First-principles data

[vdW-DF-cx] TiCo2Al [P4/mmm], (110) surface, 8.3 Å film: density of states within about 0.2 eV of the Fermi level = 0.453 states/eV per atom
[DFT (PBEsol)] VSi [Amm2]: density of states within about 0.2 eV of the Fermi level = 0.563 states/eV per atom, mean Fermi velocity = 4.352 10⁵ m/s
[DFT-LDA] (001)-oriented CoPW surface [Pnma], 6.7 Å thin film: density of states within about 0.2 eV of the Fermi level = 0.632 states/eV per atom
[DFT (PBEsol)] AlB2-type VB2 [P6/mmm], (11-20) surface, 4.5 Å film: density of states within about 0.2 eV of the Fermi level = 0.517 states/eV per atom
[DFT (PBE)] (001)-oriented N3NbTi2 surface [I4/mmm], 19.2 Å thin film: density of states within about 0.2 eV of the Fermi level = 0.438 states/eV per atom
[DFT (PBE)] Al4Co [R-3m]: density of states within about 0.2 eV of the Fermi level = 0.515 states/eV per atom, spin polarisation near the Fermi level = -16.74 %, largest spin moment on one atom = 0.625 μB
[optB86b-vdW] Al, (311) film, approx. thickness 11 Å, Ti instead of the outermost Al (remark: doubtful): density of states within about 0.2 eV of the Fermi level = 0.901 states/eV per atom
[DFT (PBE)] (001)-oriented fcc Ni surface, 6.9 Å thin film: density of states within about 0.2 eV of the Fermi level = 1.757 states/eV per atom, spin polarisation near the Fermi level = -81.58 %, largest spin moment on one atom = 0.742 μB
[DFT (PBE)] HfZr2N3 [I4/mmm], (001) surface, 6.9 Å film: density of states within about 0.2 eV of the Fermi level = 0.352 states/eV per atom
[DFT-LDA] HfSi2Ti [P2_1/m]: density of states within about 0.2 eV of the Fermi level = 0.274 states/eV per atom
[PBE+D3] (100)-oriented epsilon-Ag3Sn surface [Pmmn], 12.2 Å thin film: density of states within about 0.2 eV of the Fermi level = 0.283 states/eV per atom
[DFT (PBE)] (100)-oriented Ag2NiSn surface [P4/nmm], 4.2 Å thin film (remark: doubtful): density of states within about 0.2 eV of the Fermi level = 0.713 states/eV per atom
[DFT (PBE)] (110)-oriented L21 MgNi2Sn surface, 4.4 Å thin film: density of states within about 0.2 eV of the Fermi level = 0.612 states/eV per atom
[DFT (PBEsol)] (111)-oriented fluorite-type CoSi2 surface [Fm-3m], 6.2 Å thin film: density of states within about 0.2 eV of the Fermi level = 0.585 states/eV per atom
[DFT (PBEsol)] TaW2N3 [P-62c], (10-10) surface, 4.3 Å film: density of states within about 0.2 eV of the Fermi level = 0.515 states/eV per atom
[DFT (PBEsol)] (010)-oriented Si2SrZn2 surface [Imm2], 4.4 Å thin film (remark: doubtful): density of states within about 0.2 eV of the Fermi level = 0.563 states/eV per atom